Calculated properties

r2SCAN+rVV10 run on C4 Ca3 N8 Tl2 (space group C2/m) finished: net spin moment = 0.00 Bohr magnetons per atom
AFQMC on cohesion (against r2SCAN) run on Ca5 Sb2 Si1 (space group R-3m) finished: auxiliary-field quantum Monte Carlo correction to the cohesive energy = -0.18 eV atom⁻¹
r2SCANh run on Li3 Rb1 S4 Ti1 (space group R3m) finished: net spin moment = 0.00 Bohr magnetons per atom
HSE run on F6 Lu1 Sc1 (space group I-4m2) finished: net spin moment = 0.00 Bohr magnetons per atom
r²SCAN run on Co2 Cs1 O8 P2 (space group I222) finished: E_f = -2.00 eV atom⁻¹
r2SCAN+U run on Al1 Co1 O3 (space group R32) finished: E_f = -2.27 eV atom⁻¹
r2SCAN+rVV10 run on K3OBr (space group Pm-3m) finished: E_f = -1.52 eV atom⁻¹
r2SCAN+rVV10 run on Os3 Sb4 U3 (space group I-42d) finished: net spin moment = 0.24 Bohr magnetons per atom